Calculations on a free-standing ZrO2 slab (parent phase: polar orthorhombic Pca21, orientation: (011), cation layers: 8) (polar c axis, 1 O replaced by N on the positive surface and as many H⁺ adsorbed on the negative surface per 38 Å² cell) with r2SCAN+rVV10 (remark: not checked against measurements; the bare film is only metastable) yield an E(modified film + released H2O) − E(bare film + consumed NH3), per pair of charges added to the faces of 0.436 eV.
Calculations on a free-standing (100) film of 6 cation layers cut from antipolar orthorhombic (Pbca) HfO2 (indexed on a 10.0 × 5.2 × 5.0 Å cell, with 3 H2O taken up on each face per 26 Å² cell) with one-shot HSE06 on r2SCAN+rVV10 orbitals and geometries (remark: the same calculation in r2SCAN+rVV10 missed its lab check; the bare film is only metastable) yield an adsorption energy per H2O relative to the bare film (negative if favorable) of -1.225 eV.